Computed values

formula; space group; functional; remark; result; lab value
tetragonal Ba2CuHgO4; P4/mmm; DFT-r2SCAN; -; "electron DOS mass mde 2.0 m₀; effective density of states in the conduction band at 300 K 7e+19 per cm³; energy of the next same-spin conduction band above the lowest conduction band 0.22 eV; hole effective mass 0.50 m₀; hole DOS mass mdh 2.1 m₀; effective density of states in the valence band at 300 K 7.6e+19 per cm³"; -
rhombohedral CmAuAl4Ge2; R-3m; DFT-r2SCAN; -; "M_tot 7.11 μB per formula unit; μ0M 0.52 T; spin polarisation at the Fermi level 3 %"; -
monoclinic CaY2HfP4; P2/m; DFT-r2SCAN; -; "elastic stiffness C44 75.6 GPa; elastic stiffness C55 76.7 GPa; elastic stiffness C66 64.2 GPa; elastic stiffness C15 -22.1 GPa; elastic stiffness C25 20.1 GPa; elastic stiffness C35 -2.8 GPa"; -
trigonal LiGaThCl6; P-31c; r²SCAN+rVV10; -; E(VB) − E(VB−1) 0.44 eV; -
AuCu3-type YbPd3; -; DFT-r2SCAN; -; "unscreened Drude plasma frequency ħω_p 3.87 eV; lowest plasmon energy 9.11 eV; solar absorptance of an opaque sample 50 %; daylight transmittance of a 10 nm film 33 %; ⟨ε2^inter⟩ (800–2500 nm) 18"; -
B1 ZnO; -; DFT-r2SCAN; -; "electron DOS mass mde 0.22 m₀; effective density of states in the conduction band at 300 K 2.6e+18 per cm³; hole effective mass 0.95 m₀; hole DOS mass mdh 9.1 m₀; effective density of states in the valence band at 300 K 6.8e+20 per cm³; E(VB) − E(VB−1) 0.00 eV"; ZnO (wurtzite, P63mc): hole mass 0.59 m_e (single value)
quaternary Heusler TaFeCoAl; -; DFT-r2SCAN; -; "orbital-resolved DOS at EF for Ta 5d (eV⁻¹ per Ta atom) 0.22; orbital-resolved DOS at EF for Fe 3d (eV⁻¹ per Fe atom) 0.30; orbital-resolved DOS at EF for Co 3d (eV⁻¹ per Co atom) 0.28; orbital-resolved DOS at EF for Al 3p (eV⁻¹ per Al atom) 0.14"; -
tetragonal Pt7CuGe2; I4/mmm; DFT-r2SCAN; -; "n(Ge 4p) per atom summed over filled states 2.8; barycentre of the filled part of the Ge 4p band referenced to the Fermi energy -5.12 eV"; -
orthorhombic YSc2N3; Immm; DFT-r2SCAN; -; "elastic stiffness C11 398 GPa; elastic stiffness C12 101 GPa; elastic stiffness C13 83.3 GPa; elastic stiffness C22 373 GPa; elastic stiffness C23 104 GPa; elastic stiffness C33 399 GPa"; -
trigonal Rb3Pb2PaO6; P-3m1; DFT-r2SCAN; -; "energy above the hull (EAH) 0.0 meV/atom; cohesive energy (E_coh) 4.83 eV per atom; mass density 6.55 g/cc; E_form (SOC) -2.203 eV per atom"; -
trigonal KPuF6; P-31c; r²SCAN+U; -; E_f -3.34 eV per atom; -
monoclinic Sr2InIrO6; C2/m; DFT-r2SCAN; -; calculated E_gap 0.18 eV; -
trigonal CeNiNpO6; P-31c; r²SCAN+U shifted to the HSE06 gap; -; "photon energy hν at the 1 per micron onset of direct absorption 3.16 eV; calculated onset–gap separation (E_onset − E_gap) 0.26 eV; photon energy hν at the 10 per micron onset of direct absorption 3.34 eV; direct absorption coefficient at 589 nm 0.00 per μm; limiting efficiency of a 0.5-micrometre-thick solar cell based on the direct absorption spectrum 2.8 %"; -
monoclinic HfTeO5; C2/c; DFT-r2SCAN; -; "n(Hf 5d) per atom summed over filled states 1.7; centre of gravity of the occupied Hf 5d states with respect to the top of the valence band -3.71 eV; n(Te 5s) per atom summed over filled states 0.6; centre of gravity of the occupied Te 5s states with respect to the top of the valence band -10.14 eV; n(Te 5p) per atom summed over filled states 1.2; centre of gravity of the occupied Te 5p states with respect to the top of the valence band -6.19 eV"; -
trigonal InV2Cl6; P-31m; r²SCAN+U+rVV10; -; "interband transition threshold 0.33 eV; solar absorptance of an opaque sample 85 %; daylight transmittance of a 10 nm film 97 %; spectral extent of optical hyperbolicity 0.00 eV; ⟨ε2^inter⟩ (800–2500 nm) 5.1"; -
monoclinic Rb3TbSb2Te6; C2/m; r²SCAN+rVV10; 4f levels left out; "energy above the hull (EAH) 1 meV/atom; mass density 5.33 g/cc"; -
rhombohedral Na(O2)4; R-3m; DFT-r2SCAN; -; DOS(EF) 0.040 per eV per atom; -
rhombohedral ZnSiAs2; R3m; DFT-r2SCAN; -; "orbital-resolved DOS at EF for Zn 3d (eV⁻¹ per Zn atom) 0.009; orbital-resolved DOS at EF for Si 3p (eV⁻¹ per Si atom) 0.061; orbital-resolved DOS at EF for As 4s (eV⁻¹ per As atom) 0.014; orbital-resolved DOS at EF for As 4p (eV⁻¹ per As atom) 0.11"; -
hexagonal Mg3Pd2CuIn3; P-62m; DFT-r2SCAN; -; DOS(EF) 0.33 per eV per atom; -
rhombohedral Pd2Cu2Al3; R-3m; DFT-r2SCAN; -; "λ at the reflectance dip 560 nm; reflectivity at the dip wavelength 27 %"; -
orthorhombic YCo2RhSi2; Imma; DFT-r2SCAN; -; ρλ product along the least favorable axis 58.3 ×10⁻¹⁶ Ω m²; -
monoclinic La3SbPN; P21/m; r²SCAN+rVV10; -; "n(Sb 5p) per atom summed over filled states 3.9; barycentre of the filled part of the Sb 5p band referenced to the Fermi energy -1.43 eV; n(P 3p) per atom summed over filled states 3.8; barycentre of the filled part of the P 3p band referenced to the Fermi energy -2.04 eV; n(N 2p) per atom summed over filled states 3.8; barycentre of the filled part of the N 2p band referenced to the Fermi energy -2.15 eV"; -
orthorhombic K4EuSi3O9; Ama2; DFT-r2SCAN; -; "electric field gradient Vzz at Eu -10.3 ×10²¹ V/m²; EFG asymmetry (Eu) 0.29; abs(CQ) for Eu 225 MHz; highest Eu NQR frequency 66.5 MHz"; -
tetragonal Hf3Au4Sn4; I-42m; DFT-r2SCAN; -; "n(Hf 5d) per atom summed over filled states 3.0; centre of gravity of the occupied Hf 5d states with respect to the top of the valence band -2.72 eV; n(Au 5d) per atom summed over filled states 9.4; centre of gravity of the occupied Au 5d states with respect to the top of the valence band -5.76 eV; n(Sn 5s) per atom summed over filled states 1.5; centre of gravity of the occupied Sn 5s states with respect to the top of the valence band -7.66 eV"; -